Calculated properties

When SnCdK2S4(100) surface in I-4 (10.9 Å film) is calculated with PBEsol, the conduction band minimum below the vacuum level is 3.96 eV.